Task: estimate the HSE result for tetragonal CaNiGa6 (P4/mmm) (remark: without LO-TO splitting).
Answer: top optical phonon 265 cm-1

Task: estimate the r2SCAN+D3(BJ) result for triclinic C24H12Cl4N4O2S8 (P-1) (remark: without LO-TO splitting).
Answer: top optical phonon 3278 cm-1

Q: What does GGA-PBEsol give for tetragonal TiFeN (P4/nmm) (remark: without LO-TO splitting)?
A: The top optical phonon is 609 cm-1.

Q: What does PET-OMat-S (machine-learned potential) give for monoclinic V4CoSe8 (C2/m) (remark: without LO-TO splitting)?
A: The top optical phonon is 333 cm-1.